V_O near the interfaces of SiO$_{2}$ on polar-terminated Al$_{0.25}$Ga$_{0.75}$N, 1.4 Å into the amorphous SiO2 from interface 2, the N face, (000-1), of Al0.25Ga0.75N against SiO2, at a site bonded to 2 Si by HSE (remark: one site in one model; shallow levels aren't counted) => stable charge with the Fermi level at the VBM of Al0.25Ga0.75N 2 e, stable charge with the Fermi level at the CBM of Al0.25Ga0.75N 0.00 e
Ga vacancy with added 2 H near the interface of Si3N4 on the polar faces of Al0.25Ga0.75N, 3.2 Å into the Al0.25Ga0.75N from interface 1, the metal face, (0001), of Al0.25Ga0.75N against Si3N4 by r²SCAN (remark: one site in one model; shallow levels aren't counted) => stable charge with the Fermi level at the VBM of Al0.25Ga0.75N 0.00 e, stable charge with the Fermi level at the CBM of Al0.25Ga0.75N -1 e